{"compound": "Mg6Ga5Sn intermetallic", "space_group": "No. 71", "method": "DFT (r2SCAN)", "Mg–Ga nearest-neighbor distance [angstrom]": 2.89, "Mg–Sn nearest-neighbor distance [angstrom]": 3.05}
{"compound": "Ca2Zn3Ga4Ge", "space_group": "P-4m2", "method": "DFT (r2SCAN)", "Zn–Ga nearest-neighbor distance [angstrom]": 2.44, "Ga–Ge nearest-neighbor distance [angstrom]": 2.60, "Ca–Zn nearest-neighbor distance [angstrom]": 3.17}